{"compound": "Sc6NiS6", "space_group": "R-3", "method": "r2SCAN", "cell volume per atom [A^3/atom]": 19}
{"compound": "La6MgAl3AsSe13", "space_group": "P3", "method": "r2SCAN", "shear modulus [GPa]": 26, "elastic modulus [GPa]": 67}
{"compound": "aluminium sulphide (11-20)", "space_group": "R3m", "method": "r2SCAN+rVV10", "surface energy per unit area [J/m^2]": 0.7}
{"compound": "dicopper selenide (0001)", "space_group": "P-3m1", "system": "slab: large", "method": "RPBE", "energy of hydrogen adsorption with the revised Perdew–Burke–Ernzerhof (RPBE) functional [eV]": 0.90, "ΔE_ads(CO) at the RPBE level [eV]": -0.53, "E_ads(H) − E_ads(CO) (RPBE) [eV]": 1.43}
{"compound": "Mg2SnSe4", "space_group": "Cmmm", "method": "HSE06", "calculated minimum direct band gap [eV]": 1.28}
{"compound": "Ta2Si3As (001)", "space_group": "Pmma", "system": "slab: large", "method": "r2SCAN", "adsorption energy E_ads of H at the r2SCAN level [eV]": -0.42, "adsorption energy E_ads of S at the r2SCAN level [eV]": -1.19, "r2SCAN adsorption energy of H relative to that of S [eV]": 0.77}
{"compound": "oxammite ((NH4)2C2O4·H2O)", "method": "derived from HSE06, and from the study of self-trapping (r2SCAN+rVV10, with the carrier's self-interaction removed), with any spin-orbit correction", "calculated separation of the self-trapped hole level from the CBM (any SOC correction included in the gap) [eV]": 1.66}
{"compound": "indium orthoarsenate", "space_group": "Cmcm", "method": "r2SCAN+rVV10", "density ρ [g/cm^3]": 5.46, "formation energy with respect to competing phases [meV atom⁻¹]": 27, "cohesive energy (E_coh) [eV atom⁻¹]": 4.49}
{"compound": "Ni9ThY2 (0001)", "space_group": "R-3m", "method": "r2SCAN", "E_ads of H2O (r2SCAN) [eV]": -0.91, "E_ads of NH3 (r2SCAN) [eV]": -1.00, "r²SCAN relative adsorption energy ΔΔE_ads(H2O − NH3) [eV]": 0.080}
{"compound": "GaY5Te4", "space_group": "C2/m", "method": "r2SCAN+rVV10", "shear modulus [GPa]": 37, "elastic modulus [GPa]": 93}
{"compound": "BeCdF4", "space_group": "I4_1/amd", "method": "HSE06", "calculated minimum direct band gap [eV]": 7.39, "calculated energy gap including spin-orbit interaction [eV]": 7.35}
{"compound": "HfRh2Ge (114)", "space_group": "I4/mmm", "method": "r2SCAN", "surface energy per unit area [J/m^2]": 1.8}
{"compound": "TaNbS", "space_group": "P4/nmm", "method": "r2SCAN", "net spin moment [μ_B/atom]": 0.0}
{"compound": "BaCs2 (10-10)", "space_group": "P6_3/mmc", "method": "r2SCAN+rVV10", "surface energy per unit area [J/m^2]": 0.2}
{"compound": "HfPb3O8", "space_group": "P2/c", "method": "r2SCAN", "stabilisation energy of the self-trapped hole relative to the delocalised hole [eV]": 0.46, "separation between the STH level and the top of the valence band [eV]": 1.15}
{"compound": "HfBa2O4", "space_group": "I4/mmm", "method": "r2SCAN+rVV10", "cell volume per atom [A^3/atom]": 17}
{"compound": "OsRe4N", "space_group": "P-6m2", "method": "r2SCAN", "K0 [GPa]": 414}
{"compound": "BiP5", "space_group": "R3", "method": "r2SCAN", "cell volume per atom [A^3/atom]": 26}
{"compound": "MnBe2P2", "space_group": "Pnnm", "method": "r2SCAN", "K0 [GPa]": 82}
{"compound": "WZ aluminium arsenide", "method": "HSE06", "p-type Fermi surface complexity factor calculated with the HSE06 hybrid functional": 0.8, "HSE06 hole effective mass along the lightest direction [m_e]": 0.55, "mh* in the heaviest direction (HSE06) [m_e]": 1.03, "minimum vertical separation between the two highest valence bands near the VBM (HSE06) [eV]": 0.06, "assured hole Fermi surface complexity factor (HSE06)": 0.8, "assured valence-band density of states effective mass at the HSE06 level [m_e]": 0.57}
{"compound": "Nb4Al", "space_group": "Fmmm", "system": "(010) surface", "method": "r2SCAN", "surface energy per unit area [J/m^2]": 2.0}
{"compound": "tetraarsenic trisulfide", "space_group": "P2_1/m", "method": "r2SCAN+rVV10", "heat of formation [eV atom⁻¹]": -0.1}
{"compound": "ordered ScSe0.5S0.5 (10-14)", "space_group": "R-3m", "method": "LDA", "surface energy per unit area [J/m^2]": 0.7}
{"compound": "TcMo16Zn6NaO56 (010)", "space_group": "P1", "method": "r2SCAN", "remark": "may be polar", "surface energy per unit area [J/m^2]": 0.3}